Simulation summary

Q: What does modified Tersoff (force field) give for hexagonal diamond silicon (-3% biaxial strain in the (10-10) plane)?
A: The E_strained − E_unstrained is 26.50 meV/atom and the average in-plane stress (σ_xx + σ_yy)/2 (tensile > 0) is -7.316 GPa.

Task: estimate the r²SCAN result for ordered ZnS0.5Se0.5 (I-42d, no. 122) (-0.5% biaxial strain in the (110) plane).
Answer: E_strained − E_unstrained 0.444 meV/atom and average in-plane stress (σ_xx + σ_yy)/2 (tensile > 0) -0.679 GPa

Task: estimate the r2SCAN+D3(BJ) result for Te2O3F2 (P-1, no. 2) (+2% biaxial strain in the (001) plane).
Answer: E_strained − E_unstrained 2.407 meV/atom and average in-plane stress (σ_xx + σ_yy)/2 (tensile > 0) 1.265 GPa

Q: What does GGA-PBEsol give for cesium lead fluoride (CsPb2F5) (I4/mmm, no. 139) (-1.6% uniaxial strain along [100])?
A: The E_strained − E_unstrained is 1.160 meV/atom and the uniaxial stress (tension positive) is -1.193 GPa.

Q: What does vdW-DF-cx give for ordered Rb2S0.5Se0.5 (P4/mmm, no. 123) (+0.5% biaxial strain in the (001) plane)?
A: The E_strained − E_unstrained is 0.226 meV/atom and the average in-plane stress (σ_xx + σ_yy)/2 (tensile > 0) is 0.171 GPa.

Task: estimate the MACE-MPA-0 (machine-learned potential) result for the Hf-Zr-Co-Zn compound HfZrCo2Zn (Imm2, no. 44) (+2.25% uniaxial strain along [010]).
Answer: E_strained − E_unstrained 3.516 meV/atom and uniaxial stress (tension positive) 3.103 GPa

Task: estimate the GGA-PBEsol result for magnesium cadmium mercury sulfide (MgCdHg3S5) (R3m, no. 160) (-1.5% biaxial strain in the (10-10) plane).
Answer: E_strained − E_unstrained 2.637 meV/atom and average in-plane stress (σ_xx + σ_yy)/2 (tensile > 0) -1.130 GPa

Q: What does r2SCAN+D3(BJ) give for Sn3PtS6Se2 (P3m1, no. 156) (-1.2% uniaxial strain along [11-20])?
A: The E_strained − E_unstrained is 1.331 meV/atom and the uniaxial stress (tension positive) is -1.568 GPa.

Task: estimate the PET-MAD-S 1.6 (machine-learned potential) result for stannite-type copper cadmium tin sulfide (+3.6% uniaxial strain along [100], other dimensions held).
Answer: E_strained − E_unstrained 7.119 meV/atom and uniaxial stress (tension positive) 2.945 GPa

Q: What does r2SCAN+rVV10 give for LiSb3O4Cl2 (Amm2, no. 38) (+2% biaxial strain in the (100) plane)?
A: The E_strained − E_unstrained is 5.915 meV/atom and the average in-plane stress (σ_xx + σ_yy)/2 (tensile > 0) is 2.789 GPa.

Task: estimate the GGA-PBEsol result for niobium molybdenum oxide (Nb2MoO8) (P1, no. 1) (+2.4% biaxial strain in the (001) plane, other dimensions held).
Answer: E_strained − E_unstrained 13.04 meV/atom and average in-plane stress (σ_xx + σ_yy)/2 (tensile > 0) 5.662 GPa

Task: estimate the HSE result for Ga2NAs (P3m1, no. 156) (+0.5% biaxial strain in the (11-20) plane).
Answer: E_strained − E_unstrained 0.017 meV/atom and average in-plane stress (σ_xx + σ_yy)/2 (tensile > 0) 0.730 GPa